Simulation summary

At the HSE06 level, an interstitial O2 molecule in 1:2:1 amorphous In-Ga-Zn oxide (ratio In:Ga:Zn) (remark: a learned potential made the glass; not checked against measurements; it may sooner change its charge at most sites; a lower hop is often missed; one hop doesn't show how mobile it is; the sites that gave a value needn't be typical) shows a standard deviation of the lowest single-hop O2 migration barrier over void-adjacent sites in charge state 0 of 1.02 eV. At the HSE06 level, an interstitially incorporated O2 molecule in amorphous indium-gallium oxide (In:Ga molar ratio of 1:1) (remark: a learned potential made the glass; not checked against measurements; only 4 of 8 sites gave a value; it may sooner change its charge at most sites; a lower hop is often missed; one hop doesn't show how mobile it is; the sites that gave a value needn't be typical) shows a standard deviation of the lowest single-hop O2 migration barrier over void-adjacent sites in charge state 0 of 0.57 eV. According to r2SCAN, an interstitially incorporated N2 molecule in amorphous gallium-zinc oxide (Ga:Zn molar ratio of 2:1) (remark: a learned potential made the glass; not checked against measurements; a lower hop is often missed; one hop doesn't show how mobile it is) has a standard deviation of the lowest single-hop N2 migration barrier over void-adjacent sites in charge state 0 of 0.45 eV.